Formula  Space group  Method  Shear modulus μ [GPa]  Young's modulus (Y) [GPa]  experiment
tetragonal Cu1 Pd2  I4/mmm, No. 139  r²SCAN  55  150  -
LiCrGeO4  Imma  r2SCAN+U+rVV10  89  223  -
double perovskite Ba2NiMoO6  Fm-3m  r²SCAN  76  194  -
monoclinic Ge8 Sn3 Te12 V1  Cm, No. 8  r2SCAN+rVV10  24  60  -
PdIn  Pm-3m  r²SCAN  35  97  -
orthorhombic Hf1 N6 Ti4  Cmcm, No. 63  r²SCAN  169  418  -
Zr3BSe3  P21/m  r²SCAN  56  135  -
Nb4MoSn2Si  I4/mcm  r²SCAN  87  224  -
beta-MoB  Cmcm  r²SCAN  207  512  MoB (α, I41/amd): Young's modulus = 345 GPa (298 K)
tetragonal Cd2 Hg2 Se5 Zn1  I-4m2, No. 119  r2SCAN+rVV10  15  42  -
orthorhombic Ga2 Sn1 Ta5  Fmmm, No. 69  r²SCAN  88  228  -
triclinic Cu16 Mo7 O32 Os1  P1, No. 1  r²SCAN  19  51  -
orthorhombic Ac3 Co1 O6  Cmc21, No. 36  r2SCAN+U  39  103  -
orthorhombic Ga1 Ge1 Hf1  Cmcm, No. 63  r²SCAN  76  187  -
hexagonal Ir2 Sb1 Sn1  P-6m2, No. 187  r2SCAN+rVV10  71  188  -
Ba2BiInS5  Cmc21  r²SCAN  21  55  -
CsCl-type LuCd  Pm-3m  r²SCAN  34  87  -
orthorhombic Ca3 Cu1 Pd2  Pnma, No. 62  r²SCAN  19  50  -
cubic Mn  P4132, No. 213  r²SCAN  71  158  Mn (I-43m): Young's modulus = 191 GPa (293 K, annealed); Mn (α, I-43m): shear modulus = 79.5 GPa
AlB2-type GdB2  -  r²SCAN  122  287  -
ZnAlON  Pmc21  r2SCAN+rVV10  79  205  -
monoclinic Cu2 Sn2 Sr1  C2/m, No. 12  r²SCAN  34  87  -
orthorhombic Br3 F1 Si1  Pnma, No. 62  r²SCAN  2  5  -
monoclinic Dy2 S6 Tb3  C2/m, No. 12  r²SCAN  51  126  -
hexagonal Ho1 Pd1 Sn1  P-62m, No. 189  r²SCAN  49  128  -
Zn2SiO4-II  -  r2SCAN+rVV10  44  122  -
BaSiP2  C2/c  r2SCAN+rVV10  34  86  -
HfNi12Ga3  P4/mmm  r²SCAN  94  244  -
cubic YSn3  -  r2SCAN+rVV10  20  54  -
SbTe2Se6  C2/m  r2SCAN+rVV10  14  37  -
Ti8C4O3  R-3m  r²SCAN  136  337  -
rhombohedral Ac1 Ge1 Ni2  R-3m, No. 166  r²SCAN  30  82  -